Sc at the Σ17 (530)/[001] STGB of body-centered cubic Mo, 1 solute atom per 0.87 nm² by r2SCAN (remark: not checked against measurements) => surface binding energy of the solute relative to a substitutional site in bulk Mo, negative for binding, for the site inherited from the cleaved boundary -0.96 eV
Re at the coincidence interface of Mo(110) with Ti(0001), one solute atom per 1.05 nm², matched at 15:14 surface cells, rotated by 0.4°, Ti strained by 1.4% and -0.6% by r2SCAN (remark: not checked against measurements; an idealized interface, with no sites tried inside the Ti; the partner has distorted; a lower, rearranged form isn't counted; may depend strongly on the coverage; the host has moments that may be an artifact) => surface segregation energy, substitutional solute in bulk Mo to the Mo fracture surface, negative if bound -0.01 eV
Ag solute at the CSL-matched Mo(110)‖Ru(0001) interface, area per solute 1.05 nm², surface cell ratio 15:16, relative rotation 24.7°, residual Ru strain 3% / 0.9% by r2SCAN (remark: not checked against measurements; an idealized interface, with no sites tried inside the Ru) => surface segregation energy, substitutional solute in bulk Mo to the Mo fracture surface, negative if bound -1.91 eV